Computed values

## Y2Ge2Te5 (P-3m1)
HSE results
theoretical minimum direct energy gap: 1.33 eV
theoretical band gap in the presence of spin-orbit coupling: 1.02 eV